First-principles data

DFT (PBEsol) predicts that Pt2Co4NiIr3Al10 (Cm) (remark: doubtful: the cell and its end members may not have kept one structure) has a mixing energy relative to PtCo$_2$Ni$_2$Al$_5$ and PtCo$_2$Ir$_2$Al$_5$ in the R3m structure of 6.863 meV/atom.